{"formula": "Li1 P1 Sn1", "sg": "R3m", "xc": "r²SCAN", "volume [Å³/atom]": 23.5}